Calculations on a C atom (in C9H24HfN3; bonded to 2 H, N and C; one of 3 alike) of the adsorbed product of the step Hf(NEtMe)4 → Hf(NEtMe)3* + NEtMe* on bare α-quartz SiO2(0001), closed by siloxane bridges (coverage 0.70 per nm²) with r2SCAN on r2SCAN+rVV10 geometries (remark: the product may have lower forms) yield a Bader effective charge of carbon in the ground state of 0.41 e, a C Bader charge (core-hole state, incl. hole charge) of -0.74 e, a gain in QTAIM electron population of the adsorbate due to the core hole (exaggerates the charge transfer) of 0.08 and a difference between the highest and lowest initial-state C 1s shifts of like atoms of 0.29 eV.